Computed values

revTPSS gives scandium zirconium nitride (Sc3ZrN3) [I-43m, cubic] a formation energy from the elements of -1.74 eV per atom.

r2SCAN gives TiTaRu2 intermetallic [Fm-3m, cubic] a net spin moment of 0.00 μB/atom.

r2SCAN predicts that a neutral La vacancy in La3BiO2 [I4/mmm] has a total magnetic moment difference (cell with one vacancy minus perfect cell) of 0.00 μ_B.

HSE06+D3 gives As2Se3 [Pnma, orthorhombic] a computed Eg (direct) of 1.27 eV, a computed energy gap including spin-orbit interaction of 1.15 eV, a D_calc of 5.62 g cm⁻³ and a formation energy ΔEcp relative to the most competing phases of 23 meV per atom. When As2Se3 (amorphous) is measured, the optical gap is 1.76 eV (Tauc plot) and the density is 4.58 g/cm³ (298 K). When As2Se3 (phase not stated) is measured, the smallest direct gap is 2.2 eV (single crystal, optical absorption and photoconduction).